First-principles data

formula	symmetry	functional	result
CsMnSb	P4/nmm	r2SCAN+rVV10	minimum Mn–Sb interatomic distance 2.80 Å; minimum Cs–Sb interatomic distance 3.74 Å
Cs2Hg3ZnF12	R-3m	r2SCAN meta-GGA	minimum Zn–F interatomic distance 1.96 Å; minimum Hg–F interatomic distance 2.15 Å; minimum Cs–F interatomic distance 3.32 Å